Computed values

compound, system, functional, remark, result
gaseous tetrakis(ethylmethylamido)hafnium (Hf(NEtMe)4), "C atom (bonded to 2 H, N and C; one of 4 alike), isolated molecule", PBEsol ΔSCF on r2SCAN+rVV10 geometries, "its lab check passed, but lacked some of these elements", "C 1s binding energy (referenced to the vacuum level, calibrated to one measured line) 290.84 eV; C 1s binding energy shift relative to C bonded to 4 H in gas-phase CH4 0.00 eV"
*CH2 → *CH + *H over Mo(110), -, RPBE//rev-vdW-DF2, -, energy barrier for the surface reaction from the adsorbed initial state 0.18 eV
gas-phase dissociation C6H5Cl⁺ → C6H4Cl (SMILES Clc1[c]cccc1) + H⁺, parent molecule: chlorobenzene, ωB97M-V//ωB97X-D3(BJ), not checked against measurements, reaction energy for dissociation at 0 K 9.46 eV
"chlorine incorporated in place of oxygen in an amorphous oxide of In, Ga and Zn in the atomic ratio 1:1:2", "oxygen site, nearest neighbors in the defect-free cell: Ga 1.90 Å, Zn 2.08 Å, In 2.09 Å, Zn 2.25 Å", HISS, a learned potential made the glass; not checked against measurements; one site in one model, "V_O filling energy per ½Cl2 (charge 0 vacant, +1 occupied, εF at the CBM, negative if energy is released) -1.29 eV; V_O filling energy per ½Cl2 (charge +2 vacant, +1 occupied, εF at the CBM, negative if energy is released) -2.10 eV"